Simulation summary

- clean Rh(111) surface, surface Rh atom (bonded to 9 Rh, and to F of the adsorbate; 0.1 Å above the adsorbate-free surface's top heavy atom; one of 4 alike) beside intact adsorbed MoF6, coverage 1.01 × 10¹⁴ cm⁻²: RPBE ΔSCF on r2SCAN+rVV10 geometries (remark: its lab check passed, but had no case like this) Rh 3d5/2 core-level binding energy (CLBE, Fermi-level reference, aligned to one measured peak) 306.90 eV, binding energy offset of the rhodium 3d5/2 photoemission peak from the substrate's own peak -0.32 eV